Calculated properties

- Y2TeSe2 in Immm: HSE06 with spin-orbit coupling inversion energy by HSE06 (negative if inverted) 2.45 eV, band gap by HSE06 with spin-orbit coupling 1.91 eV, topological band gap by HSE06 0.00 eV
- Ti2Ge in P63/mmc: r2SCAN+rVV10 calculated band gap 0.00 eV
- LiCuO in I4/mmm, temperature: 300, carriers: holes, doping: 19: r2SCAN meta-GGA ratio of the best axis's peak power factor with holes at 300 K by AMSET to the worst axis's at that doping 3.0, peak figure of merit with holes at 300 K for an assumed lattice 0.08, holes' deformation potential 0.6 eV, electronic permittivity, as AMSET was given it 5.5, static permittivity, as AMSET was given it 7.9, polar phonon's effective energy 66 meV
- Zr2PtSi2 in Immm: r2SCAN meta-GGA mean ε2 of the transitions between bands from 800 to 2500 nm 26.3, mean absorption of a small sphere in water from 700 to 1350 nm 5.9 μm² per μm³, mean absorption of a small sphere in water from 400 to 700 nm 14.7 μm² per μm³